## orthorhombic Na₃VOS₃ in Cmc2₁, electron transport
HSE06+SOC results
thermoelectric power at room temperature and a carrier density of 1e+18 cm⁻³: -678 uV/K
thermoelectric power at room temperature and a carrier density of 1e+19 cm⁻³: -480 uV/K
thermoelectric power at room temperature and a carrier density of 1e+20 cm⁻³: -285 uV/K
thermoelectric power at room temperature and a carrier density of 1e+21 cm⁻³: -110 uV/K